According to GGA-PBE, HfW3Si3Ge [Pm] has an electronic DOS in a window of about ±0.2 eV centered on the Fermi energy of 0.442 states/eV per atom.
At the r²SCAN level, cubic Na4Br3Cl [Pm-3m] shows a calculated lowest direct band-gap energy E_dir of 5.220 eV.